Calculated properties

crystal	case	method	remark	r(Ge-H) at charge 0 [Å]	Ge-H stretch harmonic vibrational frequency in the 0 charge state [cm⁻¹]	Ge-H stretch wavenumber with anharmonic correction, charge 0 [cm⁻¹]	harmonic Ge–²H stretching frequency, charge state 0 [cm⁻¹]	anharmonic Ge-deuterium stretching vibrational frequency in the 0 charge state [cm⁻¹]
a Ge dangling bond (backed by three Ge) with added H near the interface of Al2O3 on Ge(001)	0.3 Å into the Ge from interface 1, the upper (001) face of Ge against Al2O3	r²SCAN	one site in one model; this method missed its lab check	1.518	2140	2062	1524	1484
a Ge dangling bond (backed by three Ge) with added H near the interface of nitrided GeO2 on Ge(001)	0.9 Å into the Ge from interface 2	r²SCAN	one site in one model; this method missed its lab check	1.518	2170	2105	1545	1513